Calculated properties

HSE06+D3(BJ) gives a 2D sheet of HfSe8Ti2Zr in #12 (2 layers) a calculated E_gap of 0.51 eV. DFT-HSE06 predicts that Pt4Sn in #74 has a calculated E_gap of 0.00 eV. DFT-PBEsol gives the (010) surface of PBr5 in Pbcm (8.8 Å film) a calculated E_gap of 1.93 eV. HSE03 gives a 2D sheet of Cl3LiZn in #36 (3 layers) a calculated E_gap of 5.76 eV. DFT-r2SCAN gives the (010) surface of La2CoAg in P21/m (4.5 Å film) a calculated E_gap of 0.00 eV. DFT-HSE06 predicts that a (10-10) film of Mg6MnGa2 (about 14 Å thick (on the ordered crystal's own axes), with In for the outermost Ga) has a calculated E_gap of 0.00 eV. DFT-HSE06 gives the (11-20) surface of Ba2Rh in P-3m1 (8.8 Å film) a calculated E_gap of 0.00 eV. DFT-r2SCAN gives AlNiO4 in #47 a calculated E_gap of 0.00 eV.